DFT results

Q: What does r2SCAN+rVV10 give for Au2Rb2S4Ti (space group P42/mcm)?
A: The mean Bader basin volume (Rb) is 26.7 Å³, the mean Bader basin volume (Au) is 24.8 Å³, the mean Bader basin volume (Ti) is 9.5 Å³ and the mean Bader basin volume (S) is 27.9 Å³.

Q: What does r2SCAN give for Ca5Ag2Al (space group I4/mcm)?
A: The volume is 29.9 Å³/atom.

Task: estimate the r2SCAN result for BiLi4O6Sc (space group C2).
Answer: electron density of states mass 0.76 m_e, effective density of conduction states at 300 K 1.7e+19 per cm³, distance to the next conduction band 3.35 eV, hole mass 2.6 m_e, hole density of states mass 4.6 m_e and effective density of valence states at 300 K 2.5e+20 per cm³

Q: What does r2SCAN+rVV10 give for Cl2H8N2O2Pt (space group P21/m)?
A: The electrons per atom (filled shells, O 2p) is 4.9, the band centre from the valence band top (filled shells, O 2p) is -3.21 eV, the electrons per atom (filled shells, Cl 3p) is 5.5 and the band centre from the valence band top (filled shells, Cl 3p) is -2.03 eV.